crystal  case  functional  remark  change in the vacuum level from the unmodified surface, with potentials aligned deep in the slab [eV]
Ge(100)-(2×1), with one Cl on each dimer atom, after adsorbing 12.5 O per nm²  1.28 nm² cell  HSE06//r2SCAN+rVV10  a rebuilt layer, which a real surface needn't reach; r2SCAN+rVV10 missed its lab check on level shifts  -0.16
restructured surface of fluorine-containing amorphous Al2O3 following uptake of 5.4 HF per nm²  lateral cell area of 1.11 nm²  rev-vdW-DF2//r2SCAN+rVV10  a rebuilt layer, which a real surface needn't reach; one patch of a glass that a learned potential made  -1.05